{"compound": "clean W(110) surface", "system": "trimethylaluminium adsorbed, at a gas pressure of 10 Pa, in a 1.13 nm² simulation cell", "method": "transition-state theory on r2SCAN+rVV10", "log10 θeq of the intact molecule at 250 °C, neglecting reactions": 0.0}